DFT results

Ga on Al's site near the interface of Al2O3 on GaN(0001), 1.1 Å into the amorphous Al2O3 from interface 2, the N face, (000-1), of GaN against Al2O3, at a site bonded to 1 N + 4 O by TASK (remark: one site in one model; one charge is only metastable; the same calculation in HSE06 missed its lab check) -> transition level above valence band of GaN (+1/0) -0.60 eV
vacant N site close to the coherent, pseudomorphic Al₀.₅Ga₀.₅N/GaN(0001) interface, 4.2 Å into GaN from interface 1, Ga-face GaN (0001) / Al₀.₅Ga₀.₅N, 4-fold Ga coordination by HSE06 (remark: one site in one model; a metastable level; this method missed its lab check) -> transition level above valence band of GaN (+3/+2) 0.52 eV, transition level below conduction band of GaN (+3/+2) 2.70 eV, transition level above valence band of Al0.5Ga0.5N (+3/+2) 0.95 eV, transition level below conduction band of Al0.5Ga0.5N (+3/+2) 3.20 eV, transition level above valence band of GaN (+2/+1) 0.42 eV, transition level below conduction band of GaN (+2/+1) 2.79 eV
interstitial H near the interface of Si3N4 on the polar faces of GaN, 2.7 Å into the amorphous Si3N4 from interface 1, the Ga face, (0001), of GaN against Si3N4, bonded to 1 N at charge +2, bonded to 1 Si at charge -1 by r²SCAN (remark: one site in one model; one charge is only metastable; the defect moves or rebonds away from this site; the H stays a proton, with its electrons on the stack's own atoms; the same calculation in HSE06 missed its lab check) -> transition level above valence band of GaN (+1/0) 2.68 eV
near-interface H_i at the GaN(0001)/HfO₂ interface, 4.6 Å into amorphous HfO₂ from interface 2, N face (0001̄) of GaN against HfO₂, bonded to 1 O at charge +1 and to 3 Hf at charge -1 by HISS (remark: one site in one model; one charge is only metastable; the H stays a proton, with its electrons on the stack's own atoms; the same calculation in HSE06 missed its lab check) -> transition level above valence band of GaN (+1/0) 4.39 eV
interstitial O near the interface of SiO₂ on the polar faces of GaN, 5.1 Å into the GaN from interface 2, the N face, (000-1), of GaN against SiO2, bonded to 4 Ga at charge +2, bonded to 3 Ga at charge -2 by TASK (remark: one site in one model; the same calculation in HSE06 missed its lab check) -> transition level above valence band of GaN (0/-2) 2.27 eV
a Ga vacancy near the interface of Al2SiO5 on GaN(0001), 1.5 Å into the GaN from interface 2, the N face, (000-1), of GaN against Al2SiO5, at a site bonded to 4 N by HSE06 (remark: one site in one model; a metastable level; this method missed its lab check) -> transition level above valence band of GaN (0/-1) 1.44 eV, transition level below conduction band of GaN (0/-1) 1.77 eV, transition level above valence band of amorphous Al2SiO5 (0/-1) 2.39 eV, transition level below conduction band of amorphous Al2SiO5 (0/-1) 3.32 eV